CoAl3O6 (R-3) by r²SCAN → bulk modulus K 260 GPa
trigonal Sc9Sb3N8 (P-3m1, trigonal) by GGA-PBEsol → mass density 5.28 g/cm³, decomposition energy (negative if stable) 37 meV per atom, DOS at the Fermi level 0.14 per eV per atom